Compound; Symmetry; System; Method; Surface energy [J/m²]
orthorhombic PuCoC2 (0 1 0) surface; Amm2; thickness t = 11.2 Å; PET-OMat-S (machine-learned potential); 2.19
cubic CuSnSb (1 1 0) surface; F-43m; thickness t = 4.6 Å; GGA-PBEsol; 0.53
NbAuAl; I4mm; (100) surface, 8.9 Å film; r²SCAN+SOC; 1.96
rhombohedral Nb2CSb (11-20) surface; R-3m; thickness t = 9.8 Å; GGA-PBEsol; 2.13